Simulation summary

BaCoP₂O₇ (P1̄), substitutional N impurity at the O site (site 2 of 7), 7.14% N substitution by N12 (remark: doubtful: the moment doesn't fit the electron count, so bands are partly filled on this k-mesh) => theoretical largest energy gap near the Fermi level 2.251 eV, theoretical HOMO-LUMO gap 0.000 eV
Ca₂Pt₄CuGe₃ (P4̄m2), neutral vacant Ge site (5-fold site), 30 atoms per supercell, pure elements as reference by r2SCAN meta-GGA => formation energy 2.02 eV
BeCdHg₆Se₈ (P4̄2m), neutral vacant Se site (next to 1 Cd and 3 Hg), 32 atoms per supercell, pure elements as reference by r2SCAN meta-GGA (remark: doubtful: it includes the strain energy of another functional's geometry) => formation energy 1.53 eV
Cd6SSeTe4 (P3m1), neutral Cd vacancy (site 6 of 6), 36-atom cell, from the pure elements by r2SCAN meta-GGA => formation energy 3.59 eV